Calculated properties

r2SCAN meta-GGA gives Ni at the Σ9 (114)[1-10] symmetric tilt grain boundary in fcc Cu (substituting for Cu 3.6 Å from the boundary plane, one solute atom per 1.08 nm²) (remark: this method missed its lab check) an E_seg relative to a substitutional site in bulk Cu (negative if bound) of 0.03 eV.